{"formula": "SrAuF4", "sg": "#140", "xc": "r2SCAN", "enthalpy of formation [eV atom⁻¹]": -2.6}
{"formula": "Sc2TiRu5Si2", "sg": "#127", "xc": "r2SCAN", "enthalpy of formation [eV atom⁻¹]": -0.8}
{"formula": "SrLaRhO4", "sg": "I4mm", "xc": "r2SCAN", "enthalpy of formation [eV atom⁻¹]": -2.5}
{"formula": "K2Pd(OH)6", "sg": "#148", "xc": "r2SCAN", "enthalpy of formation [eV atom⁻¹]": -1.2}